Simulation summary

ordered Ba₀.₅Ca₀.₅HgBi₂ in #74 by PET-OMAD-S (machine-learned potential) => bulk modulus 39 GPa
Cu₅Ge in #12 by MACE-MPA-0 (machine-learned potential) => bulk modulus 123 GPa
CoSr₂Ge in #160, at the lattice parameters of Sr₂IrGe by r²SCAN (remark: doubtful: differences from other cells or methods may come from unequal k-meshes, smearings or other settings) => bulk modulus 19 GPa
Ag₂YbLiP₂ in #164 by PET-OMat-S (machine-learned potential) => bulk modulus 79 GPa
KLaS2 in R-3m by r²SCAN => bulk modulus 40 GPa
Nb by ADP (force field) => bulk modulus 153 GPa; vs measured: bulk modulus 170.2 GPa (300 K)
Ru3Mo4 in I4/mmm, on the lattice of W3Mo4 by r²SCAN => bulk modulus 203 GPa
HgCd2SSe2 in Imm2 by PBEsol => bulk modulus 55 GPa
W3Mo4 in Fmm2 by MACE-MPA-0 (machine-learned potential) => bulk modulus 336 GPa
PdLi₂Br₆ in #148 by LDA => bulk modulus 23 GPa
PtPdRh₆ in #65 by MACE-MPA-0 (machine-learned potential) => bulk modulus 253 GPa
Ag₄FeLu₅ in #123 by MACE-MPA-0 (machine-learned potential) => bulk modulus 66 GPa